Q: What does r2SCAN give for Sr2Ni9Ge in Cmmm, No. 65?
A: The Bader partial charge averaged over Sr sites is 1.30 e, the Bader partial charge averaged over Ni sites is -0.26 e and the Bader partial charge averaged over Ge sites is -0.23 e.

Task: estimate the r2SCAN+U result for Sr2Co2O5 in Pm.
Answer: Bader partial charge averaged over Sr sites 1.61 e, Bader partial charge averaged over Co sites 1.53 e and Bader partial charge averaged over O sites -1.26 e

Task: estimate the r2SCAN result for ScNiZn2 in Cmcm, No. 63.
Answer: Bader partial charge averaged over Sc sites 1.54 e, Bader partial charge averaged over Ni sites -0.91 e and Bader partial charge averaged over Zn sites -0.32 e

Task: estimate the r2SCAN+U result for Fe3OF5 in P1.
Answer: Bader partial charge averaged over Fe sites 1.73 e, Bader partial charge averaged over O sites -1.21 e and Bader partial charge averaged over F sites -0.80 e